GGA-PBEsol gives a Zn2Co5Mn(100) slab (I4/mmm) (10.0 Å film) a WF of 5.0 eV.
GGA-PBEsol gives a CuDySi(11-20) slab (P6_3/mmc) (6.1 Å film) a WF of 4.0 eV.